First-principles data

r2SCAN+rVV10 predicts that orthorhombic AsCuSe in Pnma, No. 62 has a net magnetic moment μ of 0.0 μ_B/atom. r2SCAN+rVV10 gives MnGa2 in Cmmm a volume per atom of 15 Å3/atom. HSE gives monoclinic Si2Te5Tl2 in C2/c, No. 15 a theoretical minimum direct band gap of 1.33 eV. DD-r2SCANH with spin-orbit coupling gives tetragonal Ag2ClCsI2 in P4/mmm, No. 123 a theoretical energy gap of 3.5 eV. r2SCAN+U predicts that monoclinic CoLu2NiO6 in P21/c, No. 14 has a theoretical minimum direct band gap of 1.16 eV. PBEsol+DMFT at 600 K with U = 4.8 eV, paramagnetic gives KVCl3 in P63/mmc (u: 4.8, double counting: following, kelvin: 600) a DMFT spectral gap in the paramagnetic state of 2.2 eV, a maximum persistent local moment μ_loc (one Cartesian component, paramagnetic DMFT) of 2.9 μ_B and a largest DMFT instantaneous local moment m_inst along the spin quantisation axis of 3.01 μ_B. r²SCAN predicts that tetragonal BaCu2Se2 in I4/mmm, No. 139 (NSP calculation) has an E_f of -1.0 eV per atom. HSE predicts that orthorhombic Au4ClI3 in Imm2, No. 44 has a theoretical minimum direct band gap of 2.73 eV. GGA-PBE gives monoclinic O7S2Sn in C2, No. 5 a ρ_calc of 2.76 g cm⁻³ and an atomization energy per atom of 4.37 eV per atom. PBE linear response, mean field gives ThFeSi in I41md (transition: Néel) a molecular-field Néel point from a linear-response calculation of 163 K. r2SCAN+U gives rhombohedral Mn2O9Rb2Se2 in R3m, No. 160 a net magnetic moment μ of 0.0 μ_B/atom. r²SCAN gives Sc2W5Be4C9 in R-3m a volume per atom of 10 Å3/atom.